Calculations on V_{P}^{×} (site 2 of 4) in Nb5P6Ta (C2) (36-atom supercell, referenced to the pure elements) with r2SCAN (remark: doubtful) yield a defect formation enthalpy ΔHf of 4.3 eV.
With WC, we obtain for BaLaN5Ti2 (P4/mmm) a calculated Eg of 0.0 eV.
With PBEsol, we obtain for Hg_{Cu} in Cu2LuO4 (I4_1/a) (1 of 8 replaced) a substitution energy of 1.5 eV.
Calculations on Sb2VZr6 (P31m) with MS1 yield a density of states within about 0.4 eV of the Fermi energy of 0.856 states/eV per atom.
Calculations on C_{i}^{×} in C4MoTiZr2 (R3m) (supercell of 32 atoms) with r2SCAN yield a density of states within about 0.4 eV of the Fermi energy of 0.235 states/eV per atom.
With HSE06, we obtain for the (001) facet of GaO3Sc (C2/c) (thickness t = 7.9 Å) a calculated Eg^dir of 4.773 eV.
With HSE06, we obtain for the (11-20) facet of C2Ga2NbZr3 (P3m1) (thickness t = 6.5 Å) (remark: doubtful: it includes the strain energy of another functional's geometry) a specific surface energy of 2.2 J/m^2.
Calculations on a (110) film of PdNi4 (about 8 Å thick ({210} on the underlying cubic axes), with Pt for the outermost Ni) with PBEsol+DMFT yield a largest lasting magnetic moment of any d shell in the paramagnetic regime of 0.523 Bohr magnetons, a largest equal-time local magnetic moment of any d shell of 1.069 Bohr magnetons and a quasiparticle mass enhancement of 2.174.